Calculated properties

GePb9 (R3m) by HISS → volume per atom 38.8 Å^3/atom
SrNbF7 (P21/m) by r2SCAN+D3(BJ)-ATM → volume per atom 13.0 Å^3/atom